First-principles data

crystal & space group & theory & average QTAIM atomic volume of Hf [Å3] & average QTAIM atomic volume of Ti [Å3] & average QTAIM atomic volume of In [Å3] \\
\hline
HfTiIn2 & P4/mmm & r²SCAN & 18.3 & 14.2 & 24.4 \\